Calculated properties

wurtzite ZnO (space group P63mc), Ag on Zn's site next to Sn on Zn's site, charge +2, spin 1/2, about C1 symmetry, nucleus: Zn with 4 O at 1.94 to 2.00 Å, 3.05 Å from the atom with the most spin | HSE06 hybrid DFT (remark: the isotropic part lacks core polarization) | isotropic ⁶⁷Zn hyperfine coupling a -9.43 MHz | axial ⁶⁷Zn hyperfine coupling b (A∥ = a + 2b) -1.34 MHz